Sc2V2O7 (scandium vanadium oxide) (C2/m, No. 12), nonmagnetic calculation; DFT-r2SCAN; V/N: 13 Å^3/atom
ReWSe4 (rhenium tungsten selenide) (P-3m1, No. 164); rev-vdW-DF2; V/N: 20 Å^3/atom
MnAl (Pm-3m), +1.5% uniaxial strain along [111]; CHGNet 0.3.0 (machine-learned potential); V/N: 13 Å^3/atom
Cu3Au-type PtCu3, biaxially strained by +2% in the (110) plane; PET-MAD-S 1.6 (machine-learned potential); V/N: 13 Å^3/atom